{"formula": "C16H19OP", "sg": "Pc", "xc": "r2SCAN+rVV10", "electron effective mass m* [mₑ]": 2.40}
{"formula": "BaLaNi2", "sg": "Amm2", "xc": "r²SCAN", "N_5d(EF) of Ba in states/(eV·Ba atom)": 0.83, "N_5d(EF) of La in states/(eV·La atom)": 1.07, "N_4f(EF) of La in states/(eV·La atom)": 0.078, "N_3d(EF) of Ni in states/(eV·Ni atom)": 0.60}